Computed values

## monoclinic ordered SnSe1.5Te0.5 (space group Pm, No. 6), antimony atom occupying a tin lattice site (next to 5 Se and 1 Te), sublattice concentration 1/8
r2SCAN+D3(BJ) results
substitution energy: 0.7 eV

## Hf2Mn3Ga (space group P63/mmc)
optB88-vdW results
density of states within about 0.4 eV of the Fermi level: 1.012 states/eV per atom

## tetragonal CaRu2C2 (space group I4/mmm, No. 139)
GGA-PBEsol results
energy of formation: 0.1 eV/atom

## (100) tetragonal Sr2Ca2Bi2S surface (space group I4/mmm, No. 139), 12.9 Å thick layer
HSE results
calculated smallest direct gap: 0.274 eV

## (11-20) trigonal CoAu2AgIn surface (space group P3m1, No. 156), 4.3 Å thick layer
GGA-PBEsol results
remark: doubtful: the cells may differ in a second way, such as a distortion that only some of them made, so their differences needn't come from the stated change
work function: 4.4 eV

## Y2MnSnO6 (space group R3), neutral Sn vacancy, 40-atom cell, from the pure elements
optB88-vdW results
remark: doubtful: it includes the strain energy of another functional's geometry
defect formation energy: 0.1 eV

## Ta5GaSi2 (space group I4/mcm), neutral Ta vacancy (4-fold site), 32-atom cell, from the pure elements
LDA results
remark: doubtful: it includes the strain energy of another functional's geometry
defect formation energy: 3.7 eV

## orthorhombic Zr2CoNiGe2 (space group Pmc2_1, No. 26)
r²SCAN results
lattice constant a: 3.880 Å
lattice constant b: 7.275 Å
lattice constant c: 6.564 Å
density: 7.982 g/cm³
mean distance to the nearest neighbour: 2.514 Å
mean distance from Zr to its 16 nearest neighbours: 3.047 Å

## monoclinic Mg3ZnCd2S3Se3 (space group Cm, No. 8)
GGA-PBEsol results
volume: 24 Å³/atom

## hexagonal Ti4GaC2Se (space group P-6m2, No. 187), vanadium atom occupying a titanium lattice site (site 2 of 2), sublattice concentration 1/16
r²SCAN results
substitution energy: 0.7 eV

## rhombohedral Y4Sc3InN8 (space group R3m, No. 160), neutral vacancy on the yttrium sublattice (site 4 of 4), 48-atom simulation cell
r2SCAN+rVV10 results
remark: doubtful: the moment doesn't fit the electron count, so bands are partly filled on this k-mesh
net spin moment of the cell: 2.125 μB
largest spin moment on one atom: 0.355 μB

## orthorhombic Ti2N2S (space group Cmc2_1, No. 36)
r2SCANh results
calculated band gap: 2.1 eV

## Cs3KS2 (space group P-4m2), Bi substituting for S, 1 in 8
GGA-PBEsol results
net spin moment of the cell: 1 μB
largest spin moment on one atom: 0.589 μB

## Cd3InAlO6 (space group R3m), neutral H interstitial, 33-atom cell
HSE results
calculated widest gap near the Fermi level: 1.501 eV
calculated gap between filled and empty levels: 0.000 eV

## EuPd3 (space group Pm-3m)
GGA-PBEsol results
energy of formation: -0.6 eV/atom

## tetragonal RuNi2Ga3 (space group P4/mmm, No. 123), gold atom occupying a nickel lattice site, sublattice concentration 1/8
r²SCAN results
lattice constant a: 3.032 Å
lattice constant c: 8.410 Å
mean distance from the doped site to its 14 nearest neighbours: 2.777 Å
change in volume per atom: 2.980 %